Computed values

With RPBE, we obtain for diffusion of titanium along a Σ7 (321)[-111] symmetrical tilt grain boundary in face-centered cubic iridium (remark: the same calculation in r2SCAN missed its lab check) a segregation energy relative to the most stable site in bulk Ir (negative = favourable) of -0.04 eV.